Calculated properties

Formula, Symmetry, Theory, Remark, ΔEf [eV per atom]
ordered In0.375Ga0.625Sb, No. 156, DFT-LDA, doubtful: it includes the strain energy of another functional's geometry, -0.07